Formula; Symmetry; Case; Theory; Remark; Result
tetragonal GaCoMn; No. 107; -; HSE06 hybrid DFT; -; calculated band gap 0.0 eV
rhombohedral YLaP2(10-10) surface; No. 166; 10.6 Å film; r²SCAN+SOC; -; ionization energy 3.4 eV
tetragonal Ni2FeNb; No. 139; Zr incorporated on the Nb sublattice, 1 in 9; r2SCAN meta-GGA; -; ΔE_sub -0.3 eV
orthorhombic NbTiHfSi6(110) surface; No. 44; 9.1 Å film; r²SCAN+SOC; -; electron work function 3.9 eV
hexagonal MoSnTe4; No. 187; neutral antisite Sn on the Te sublattice (next to 3 Sn), 24-atom cell, from the pure elements; MS-PBEl; doubtful: it includes the strain energy of another functional's geometry; formation enthalpy -0.3 eV
trigonal Al3MoNb2N6; No. 156; neutral vacant N site (next to 1 Mo and 3 Nb), 48-atom cell; DFT (PBEsol); doubtful: the cells may differ in a second way, such as a distortion that only some of them made, so their differences needn't come from the stated change; electronic density of states near the Fermi level (within about 0.4 eV) 0.365 states/eV per atom
monoclinic Sn6ZrHfS16; No. 8; -; rev-vdW-DF2; -; enthalpy of formation -0.8 eV/atom
monoclinic InCu2SeS2(010) surface; No. 9; 17.4 Å film; DFT (PBEsol); -; electronic density of states near the Fermi level (within about 0.2 eV) 0.539 states/eV per atom
CuAlTe2; P3m1; -; PET-OMat-S (machine-learned potential); -; "VRH shear modulus G 18.90 GPa; Young's modulus E in the Hill approximation 49.94 GPa; C11 74.83 GPa; C12 42.19 GPa; C13 22.85 GPa; C33 92.82 GPa"
rhombohedral Hf2S3(11-20) surface; No. 148; 9.1 Å film; HSE06 hybrid DFT; -; electronic density of states near the Fermi level (within about 0.2 eV) 0.254 states/eV per atom
monoclinic ZrTl2Br6; No. 12; -; TM; doubtful: it includes the strain energy of another functional's geometry; enthalpy of formation -1.4 eV/atom
TaV2N3; R32; -; LAK; -; enthalpy of formation -1.3 eV/atom